DFT results

Q: What does r2SCAN meta-GGA give for LiCuAl2S4 (I-4)?
A: The mean atomic volume is 18.9 Å3/atom.

Task: estimate the r2SCAN meta-GGA result for the (10-10) surface of DyZn5 (P6/mmm).
Answer: surface energy γ 1.35 J m⁻²

Task: estimate the DD-RSH-CAM with spin-orbit coupling result for orthorhombic K₂Se₅ (P2₁2₁2₁).
Answer: calculated E_gap 1.90 eV

Q: What does r2SCAN meta-GGA give for monoclinic W₂As₃ (C2/m)?
A: The density ρ is 11.26 g/cm³, the energy above the convex hull of competing phases is -40 meV per atom, the energy of cohesion is 5.01 eV per atom and the density of states at the Fermi energy is 0.33 per eV per atom.